{"formula": "O8 Si3 Sn1", "sg": "P3", "case": "at 1.5 GPa", "xc": "WC", "calculated band-gap energy [eV]": 3.55}